First-principles data

Q: What does PBEsol on r²SCAN+rVV10 geometries give for a SrTiO3-based perovskite alloy with 1 La on the Sr sublattice and 1 Al on the Ti sublattice per 4 formula units (lowest arrangement found, (110) film clamped to the lattice of SrRuO3, space group P1, pseudocubic axes a ≤ b) (remark: this method missed its lab check; for one orientation of the dopants; its symmetry isn't settled)?
A: The optical permittivity along a is 5.78, the optical permittivity along b is 5.67 and the optical permittivity along c is 5.74.

Task: estimate the DFT (PBEsol) result for perovskite-type SrTiO3 in which calcium replaces 4 of the strontium atoms in 8 formula units (one quasi-random cell, (110) film at 0% biaxial strain, space group Pm, pseudocubic axes a ≤ b) (remark: the same calculation in PBEsol on the r2SCAN+rVV10 structure missed its lab check; for one orientation of the dopants).
Answer: optical permittivity along a 6.06, optical permittivity along b 5.54 and optical permittivity along c 6.06

Task: estimate the DFT (PBEsol) result for scandium-doped TiO2 anatase with interstitial lithium (2 Sc in place of Ti and 2 Li_int in 8 formula units) (lowest arrangement found, stress-free, space group P-1, the ideal anatase cell's axes a ≤ b) (remark: the same calculation in PBEsol on the r2SCAN+rVV10 structure missed its lab check; functionals give different space groups).
Answer: optical permittivity along a 5.80, optical permittivity along b 5.64 and optical permittivity along c 5.36

Task: estimate the DFT (LDA) result for an anatase TiO2 supercell of 16 formula units with 1 Ba substituting for Ti and 2 F for O (lowest arrangement found, stress-free, space group P-4m2, the ideal anatase cell's axes a ≤ b) (remark: the same calculation in PBEsol on the r2SCAN+rVV10 structure missed its lab check).
Answer: optical permittivity along a 6.22, optical permittivity along b 6.22 and optical permittivity along c 5.89

Task: estimate the DFT (LDA) result for BaZrO3 with the perovskite structure ((001) film at -2% biaxial strain, space group I4/mcm, pseudocubic axes a ≤ b) (remark: the same calculation in PBEsol on the r2SCAN+rVV10 structure missed its lab check).
Answer: optical permittivity along a 4.93, optical permittivity along b 4.93 and optical permittivity along c 5.00

Task: estimate the PBEsol on r²SCAN+rVV10 geometries result for anatase TiO2 ((112) film at +2% biaxial strain, space group C2/c, the ideal anatase cell's axes a ≤ b) (remark: this method missed its lab check).
Answer: optical permittivity along a 6.88, optical permittivity along b 6.88 and optical permittivity along c 6.35

Task: estimate the DFT (LDA) result for Te-alloyed anatase TiO2 with 1 Te on the Ti sublattice per 16 formula units (stress-free, space group P-4m2, the ideal anatase cell's axes a ≤ b) (remark: the same calculation in PBEsol on the r2SCAN+rVV10 structure missed its lab check; functionals give different space groups; the gap is narrow, which makes responses unsure).
Answer: optical permittivity along a 7.52, optical permittivity along b 7.52 and optical permittivity along c 6.71

Q: What does DFT (LDA) give for perovskite SrHfO3 with 1 substitutional Al_Hf and 1 interstitial H in 8 formula units (lowest arrangement found, stress-free, space group P1, pseudocubic axes a ≤ b ≤ c) (remark: the same calculation in PBEsol on the r2SCAN+rVV10 structure missed its lab check)?
A: The optical permittivity along a is 4.43, the optical permittivity along b is 4.27 and the optical permittivity along c is 4.41.

Task: estimate the DFT (LDA) result for (Al + V)-doped rutile TiO2 (16-f.u. cell, Ti sites substituted with 1 Al and 1 V) (lowest arrangement found, stress-free, space group Cm, the ideal rutile cell's axes a ≤ b) (remark: the same calculation in PBEsol on the r2SCAN+rVV10 structure missed its lab check).
Answer: optical permittivity along a 7.16, optical permittivity along b 7.16 and optical permittivity along c 8.39

Q: What does PBEsol on r²SCAN+rVV10 geometries give for SrTiO3 with the perovskite structure ((001) film at -1% biaxial strain, space group I4cm, pseudocubic axes a ≤ b) (remark: this method missed its lab check)?
A: The optical permittivity along a is 6.28, the optical permittivity along b is 6.28 and the optical permittivity along c is 6.02.

Q: What does PBEsol on r²SCAN+rVV10 geometries give for a (100) superlattice of rutile TiO2 and HfO2 (3 and 1 cation planes in turn, stress-free, space group P2, the ideal rutile cell's axes) (remark: this method missed its lab check)?
A: The optical permittivity along a is 6.48, the optical permittivity along b is 6.56 and the optical permittivity along c is 7.35.

Task: estimate the DFT (PBEsol) result for the anatase polymorph of GeO2 (stress-free, space group I41/amd, the ideal anatase cell's axes a ≤ b) (remark: the same calculation in PBEsol on the r2SCAN+rVV10 structure missed its lab check).
Answer: optical permittivity along a 4.03, optical permittivity along b 4.03 and optical permittivity along c 4.07

Task: estimate the PBEsol on r²SCAN+rVV10 geometries result for the layered Ruddlesden-Popper perovskite Sr2TiO4 ((001) film clamped to the lattice of SrRuO3, space group I4/mmm, the ideal Ruddlesden-Popper cell's axes a ≤ b) (remark: this method missed its lab check).
Answer: optical permittivity along a 5.11, optical permittivity along b 5.11 and optical permittivity along c 4.83

Task: estimate the DFT (PBEsol) result for rutile TiO2 codoped with 1 Al_Ti and 1 F_O per 8 f.u. (lowest arrangement found, (001) film at -2% biaxial strain, space group Cm, the ideal rutile cell's axes a ≤ b) (remark: the same calculation in PBEsol on the r2SCAN+rVV10 structure missed its lab check).
Answer: optical permittivity along a 6.45, optical permittivity along b 6.45 and optical permittivity along c 7.36

Task: estimate the DFT (PBEsol) result for yttrium-doped TiO2 anatase with interstitial hydrogen (1 Y in place of Ti and 1 H_int in 8 formula units) (lowest arrangement found, stress-free, space group P1, the ideal anatase cell's axes a ≤ b) (remark: the same calculation in PBEsol on the r2SCAN+rVV10 structure missed its lab check).
Answer: optical permittivity along a 5.91, optical permittivity along b 6.22 and optical permittivity along c 5.63

Q: What does DFT (LDA) give for Ruddlesden-Popper-type Sr3Ti2O7 with 1 La and 1 Sc substituting for Sr and Ti, respectively, per 2 formula units (lowest arrangement found, stress-free, space group P1, the ideal Ruddlesden-Popper cell's axes a ≤ b) (remark: the same calculation in PBEsol on the r2SCAN+rVV10 structure missed its lab check)?
A: The optical permittivity along a is 5.20, the optical permittivity along b is 5.22 and the optical permittivity along c is 5.00.

Task: estimate the DFT (LDA) result for rutile-type TiO2 with 1 Al and 1 Ta substituted on the Ti sublattice per 8-formula-unit cell (lowest arrangement found, (110) film clamped to the lattice of IrO2, space group Cm, the ideal rutile cell's axes a ≤ b) (remark: the same calculation in PBEsol on the r2SCAN+rVV10 structure missed its lab check; for one orientation of the dopants).
Answer: optical permittivity along a 6.68, optical permittivity along b 6.68 and optical permittivity along c 7.20

Q: What does PBEsol on r²SCAN+rVV10 geometries give for Hf-alloyed anatase TiO2 with 1 Hf on the Ti sublattice per 16 formula units (stress-free, space group P-4m2, the ideal anatase cell's axes a ≤ b) (remark: this method missed its lab check)?
A: The optical permittivity along a is 6.67, the optical permittivity along b is 6.67 and the optical permittivity along c is 6.10.

Task: estimate the DFT (PBEsol) result for rutile-type TiO2 with 1 Ga and 1 Ta substituted on the Ti sublattice per 8-formula-unit cell (lowest arrangement found, stress-free, space group Cm, the ideal rutile cell's axes a ≤ b) (remark: the same calculation in PBEsol on the r2SCAN+rVV10 structure missed its lab check).
Answer: optical permittivity along a 6.52, optical permittivity along b 6.52 and optical permittivity along c 7.63

Q: What does PBEsol on r²SCAN+rVV10 geometries give for an anatase TiO2 supercell of 8 formula units with 1 Er substituting for Ti and 1 F for O (lowest arrangement found, stress-free, space group Cmm2, the ideal anatase cell's axes a ≤ b) (remark: this method missed its lab check)?
A: The optical permittivity along a is 5.78, the optical permittivity along b is 6.25 and the optical permittivity along c is 5.66.

Task: estimate the DFT (PBEsol) result for perovskite SrTiO3 with 3 Ba for Sr in 4 formula units (lowest arrangement found, (001) film at +2% biaxial strain, space group Pmm2, pseudocubic axes a ≤ b) (remark: the same calculation in PBEsol on the r2SCAN+rVV10 structure missed its lab check; for one orientation of the dopants).
Answer: optical permittivity along a 5.59, optical permittivity along b 5.59 and optical permittivity along c 6.15

Q: What does DFT (LDA) give for rutile TiO2 with 1 Al_Ti and 1 H_i per 8-f.u. cell (lowest arrangement found, (101) film clamped to the lattice of SnO2, space group P1, the ideal rutile cell's axes) (remark: the same calculation in PBEsol on the r2SCAN+rVV10 structure missed its lab check; for one orientation of the dopants)?
A: The optical permittivity along a is 5.92, the optical permittivity along b is 5.82 and the optical permittivity along c is 7.28.

Q: What does DFT (PBEsol) give for the layered Ruddlesden-Popper perovskite Sr4Ti3O10 ((001) film at +1% biaxial strain, space group Fmm2, the ideal Ruddlesden-Popper cell's axes a ≤ b) (remark: the same calculation in PBEsol on the r2SCAN+rVV10 structure missed its lab check; its symmetry isn't settled)?
A: The optical permittivity along a is 5.61, the optical permittivity along b is 5.61 and the optical permittivity along c is 5.50.

Task: estimate the PBEsol on r²SCAN+rVV10 geometries result for a (001) superlattice of rutile TiO2 and ZrO2 (1 and 3 cation planes in turn, stress-free, space group Cmmm, the ideal rutile cell's axes a ≤ b) (remark: this method missed its lab check).
Answer: optical permittivity along a 5.51, optical permittivity along b 5.51 and optical permittivity along c 6.22